DFT results

We ran r²SCAN+rVV10 on the (010) surface of Pb3Zn2S2Te3 [Cm] (4.1 Å film) and found that its E_vac − E_VBM is 5.3 eV.